Calculated properties

Task: estimate the CCSD(T)//PBE0-D3(BJ) result for the gas-phase reaction Hf(NMe2)3(StBu) → Hf(NMe2)3 + StBu (remark: not checked against measurements).
Answer: bond dissociation energy at 298 K (as an enthalpy) 399.9 kJ/mol

Q: What does r2SCAN + transition-state theory with a kT/h prefactor give for a C dangling bond (backed by three C, a C on a Si site of the top layer) near the interface of SiO2 on the polar faces of 4H-SiC (model 4) (0.9 Å into the 4H-SiC from interface 1, the Si face, (0001), of 4H-SiC against SiO2, total charge 0, reaction: C-H → bare C + H in a nearby bond) (remark: one path at one site in one model; the same calculation in HSE06 missed its lab check)?
A: The order of magnitude, log10(k/s⁻¹), of the forward rate with zero-point vibrational energy correction at 125 °C is -43.5 and the order of magnitude, log10(k/s⁻¹), of the forward rate with zero-point vibrational energy correction at 400 °C is -20.2.

Q: What does DFT (PBEsol) give for a S interstitial in α-quartz silica (at the lowest point of the migration energy curve) (remark: a rival form or path lies close; not checked against measurements)?
A: The ΔV_rel (q = -2, E_F = E_V) is 31.6 Å^3 and the relaxation volume for q = -2, E_F at the CBM is 6.6 Å^3.

Q: What does vdW-DF2 give for C2H6 on Mo(110) precovered with 0.5 ML O in threefold hollow sites, (2×1) cell (non-dissociative adsorption, θ = 0.89 nm⁻²) (remark: not checked against measurements)?
A: The binding energy to the surface (negative if bound) is -0.25 eV.

Q: What does r2SCAN+rVV10//rev-vdW-DF2 give for the reaction Mo((CH3)3CN)2(N(CH3)2)* → Mo((CH3)3CN)2* + N(CH3)2* on Si-terminated Mo3Si(110) (remark: the same calculation in rev-vdW-DF2 missed its lab check)?
A: The E_a from the adsorbed reactant is 0.50 eV.

Task: estimate the ωB97M-V/SMD//B3LYP-D4 with no outer waters result for the aqueous-phase reaction [Hf(OH)2(H2O)6]²⁺ + C2H8O7P2 → [Hf(C2H6O7P2)(H2O)6]²⁺ + 2 H2O (ligand, in any protonation state: 1-hydroxyethane-1,1-diphosphonate) (remark: not checked against measurements, and ωB97M-V/SMD's mean absolute error on binding constants is 8.1 log units).
Answer: log K at 25 °C 18.3 and standard Gibbs energy of reaction (Δ_rG°) at 25 °C -104.4 kJ/mol

Q: What does r2SCAN ΔSCF on HSE06 geometries give for a Si atom (bonded to 1 H at 1.48 Å, 1 O at 1.66 Å and 2 Si at 2.31 to 2.33 Å; 0.6 Å into the Si from the Si/SiO2 interface at the channel's upper face) in a stack of Si(001)/SiO2/ZrO2 stack (remark: atoms' shifts narrowly missed their lab check; one small model of the interface; the frozen core made Si's shifts 12% too large in test molecules)?
A: The ΔBE(Si 2p) vs. the mean in the Si interior is 1.00 eV.

Task: estimate the DFT (r2SCAN) result for iridium interstitial in amorphous Ir45Ta55 (initially placed in the largest voids and relaxed, averaged over sites) (remark: this method missed its lab check; a learned potential made the glass; single hops understate the barrier to diffusion).
Answer: min E_m (single hop) 1.63 eV

Task: estimate the transition-state theory on PBE0-D3(BJ) result for the gas-phase reaction Ru(EtCp)(dmpd) + H2O → Ru(EtCp)(OH) + Hdmpd (dmpd: 2,4-dimethylpentadienyl) (remark: not checked against measurements; the saddle lies below the separated products; the barrier from the reactants' complex may be much higher).
Answer: log10(k_obs/s⁻¹) under pseudo-first-order conditions, 100 Pa co-reactant, 200 °C -10.1, log10(k_obs/s⁻¹) under pseudo-first-order conditions, 100 Pa co-reactant, 300 °C -6.5 and log10(k_obs/s⁻¹) under pseudo-first-order conditions, 100 Pa co-reactant, 400 °C -4.5

Task: estimate the ωB97X-D3(BJ) result for gaseous Si(NMe2)2(NEtMe) (name: bis(dimethylamido)(ethylmethylamido)silicon).
Answer: shortest Si–N bond length (central atom to ligand) 1.727 angstrom, longest centre–ligand distance r_max(Si–N) 1.733 angstrom, smallest N–Si–N bond angle 107 degrees and ∠(N–Si–N)_max 111 degrees

Task: estimate the transition-state theory on r2SCAN+rVV10 result for one CO molecule in borophosphosilicate glass with three B and two P to 14 Si (modelled as Si28B6P4O75) (at one cell's bottleneck, centred 1.85 Å from the nearest atom of the undisturbed glass, closest contact C to O 2.43 Å) (remark: not checked against measurements; the glass is a bond-switching model; what the saddle joins is unconfirmed; the top is approximate, as no saddle converged; uncertain by an order of magnitude or more; a real film may be far more permeable).
Answer: log10 of that cell's dilute-gas permeability in mol/(m s Pa) at 25 °C -38.1, log10 of that cell's dilute-gas permeability in mol/(m s Pa) at 200 °C -29.9, log10 of that cell's dilute-gas permeability in mol/(m s Pa) at 400 °C -25.7 and log10 of that cell's dilute-gas permeability in mol/(m s Pa) at 900 °C -21.3

Task: estimate the ωB97X-D3(BJ) result for the reactant-side complex on the gas-phase pathway from WCl5 + Si(OH)2(OSiH3)2 to W(OSi(OH)(OSiH3)2)Cl4 + HCl (doublet; second reactant: a molecular model of a geminal silanol; surface modeled: silica).
Answer: entropy minus the summed entropies of the isolated reactants, all at 1 bar and 298 K -192.1 J/(mol K), Hirshfeld charge of the first reactant fragment -0.13 e and net unpaired spin population on the atoms from the first reactant 0.98

Task: estimate the rev-vdW-DF2 on r2SCAN+rVV10 geometries result for isolated Pd atom on a suspended pristine 1H-MoSe2 monolayer (remark: not checked against measurements).
Answer: out-of-plane migration barrier through the layer from the landing site 3.31 eV

Q: What does DFT (r2SCAN) give for an O atom (neighbours Zn at 1.83 Å (which has 3 O), Ga at 1.88 Å (5 O), Zn at 2.15 Å (5 O), In at 2.33 Å (6 O); 2.44 Å from the defect) at an O vacancy holding one H (charge -1; as H on metal; the missing O was bonded to 1 Ga and 3 Zn; nearest metals Zn at 1.7 Å, Zn at 1.8 Å, Zn at 2.3 Å, Ga at 2.8 Å and In at 3.5 Å) in amorphous multicomponent oxide with In, Ga and Zn cations in a mole ratio of 1:2:1 (remark: such values missed their lab check; a learned potential made the glass; metals trap two of the electrons, and in HSE06 such forms are almost never as stable as charge +1)?
A: The C_Q(¹⁷O) is -3.49 MHz and the EFG asymmetry parameter η is 0.62.

Task: estimate the PBEsol ΔSCF on r2SCAN+rVV10 geometries result for a surface Ga atom (bonded to 4 O, and to O of the adsorbate; 2.2 Å below the adsorbate-free surface's top heavy atom) beside intact adsorbed MoO2Cl2 on clean a-InGaZnO4 slab (surface coverage 0.86 nm⁻²) (remark: its lab check passed, but had no case like this; one small patch, and a learned potential made the glass; partly dissociated, with a bond stretched by over 18%; at best metastable, as a reacted form is lower).
Answer: ΔBE(Ga 2p3/2) vs. the substrate peak 0.58 eV

Q: What does ωB97X-D3(BJ) give for gaseous Fe(acac) (name: (acetylacetonato)iron) (remark: a ground state's spin is unsure)?
A: The zero-point energy is 3.076 eV.

Task: estimate the optB88-vdW//rev-vdW-DF2 result for the reaction Ti(N(CH3)2)2Cp(NH)* → Ti(N(CH3)2)Cp(NH)* + N(CH3)2* on N/Ti-terminated TiN(100) (remark: the same calculation in rev-vdW-DF2 missed its lab check).
Answer: E_a from the adsorbed reactant 0.53 eV

Task: estimate the r2SCAN-D4//ωB97X-D3(BJ) result for the gas-phase dissociative electron attachment e⁻ + AlHI2 → AlI2⁻ + H (remark: not checked against measurements).
Answer: reaction threshold energy from thermochemistry at 0 K 0.80 eV

Q: What does DFT (PBEsol) give for tellurium-doped tetragonal-phase Hf0.5Zr0.5O2 (P42/nmc), doping level 6.25% of cation sites (unstressed, disorder represented by a single Hf15Zr15Te2O64 quasirandom cell) (remark: not checked against measurements)?
A: The shortest pseudocubic lattice parameter is 5.082 angstrom, the median of the three pseudocubic lattice parameters is 5.085 angstrom and the max(a_pc, b_pc, c_pc) is 5.203 angstrom.

Task: estimate the DD-PBE0 result for an O vacancy in amorphous In-Ga-Zn oxide (In:Ga:Zn = 1:3:2) (Fermi level at the conduction band minimum, against ½O2) (remark: a learned potential made the glass; not checked against measurements).
Answer: formation energy standard deviation among defect sites, charge +2 0.66 eV and formation energy standard deviation among defect sites, charge 0 0.38 eV

Task: estimate the HSE06 + transition-state theory with a kT/h prefactor result for V_O near the a-SiO2/a-InGaZnO4 interface (5.9 Å into the amorphous SiO2 from interface 2, total charge 0, reaction: Si-Si + HF → Si-F + H-Si) (remark: one path at one site in one model; the reactants have a lower arrangement; not checked against measurements).
Answer: order of magnitude, log10(k/s⁻¹), of the forward rate with zero-point vibrational energy correction at 125 °C -6.5 and order of magnitude, log10(k/s⁻¹), of the forward rate with zero-point vibrational energy correction at 400 °C 1.7

Q: What does rev-vdW-DF2 give for conversion of the ring species cyclo[C(CH2CH3)CH2CH2CH2CH]* to cyclo[C(CH2CH3)CH2CH2CHCH]* with release of H* onto Rh(211) (remark: not checked against measurements)?
A: The energy change of the surface reaction, each species adsorbed on its own is -0.33 eV.

Q: What does r2SCAN with a full core hole give for an O atom (neighbours Ga at 1.93 Å (which has 5 O), In at 2.02 Å (5 O), In at 2.13 Å (6 O)) in indium gallium oxide (amorphous, 1 In per 1 Ga) (melt-quench model no. 3, without defects, 1 eV smearing, energy calibration from the experimental ZnO peak position) (remark: such values missed their lab check; a learned potential made the glass)?
A: The rising-edge energy at 0.25 Mb in the O K-edge absorption spectrum is 531.41 eV, the centre of gravity of the oxygen K-edge X-ray absorption spectrum over 528–548 eV is 538.55 eV, the energy of the 1st of 4 peaks in the oxygen K-edge X-ray absorption spectrum is 533.0 eV, the O K-edge photoabsorption peak location (no. 2 of 4) is 535.6 eV, the E_peak (O K-edge absorption, peak 3 of 4) is 539.4 eV and the E_peak (O K-edge XAS, peak 4 of 4) is 543.7 eV.

Task: estimate the ωB97M-V//ωB97X-D3(BJ) result for the gas-phase reaction of RhCl(CO)2 with CH3CH(CH3)OH to form Rh(CH3CH(CH3)O)(CO)2 by proton transfer and HCl elimination.
Answer: κ_Eckart (highest TS, 100 °C) 1, κ_Eckart (highest TS, 200 °C) 1, κ_Eckart (highest TS, 300 °C) 1 and κ_Eckart (highest TS, 400 °C) 1